Calculated properties

Formula	Functional	Shortest W–W interatomic distance [Å]
Σ79 (10 7 3)[-111] symmetric tilt grain boundary in bcc W	DFT (r2SCAN)	2.47